| compound | symmetry | theory | cell volume per atom [Å^3/atom] |
|---|---|---|---|
| Y2Ge | P-62m, #189 | GGA-PBEsol | 25 |
| Ca7Ce8Re8CuH48 | R3m, #160 | r²SCAN | 11 |
| SrHf4N6 | C2/m, #12 | r²SCAN | 14 |
| Sc2SiS | I4_1/amd, #141 | HSE | 19 |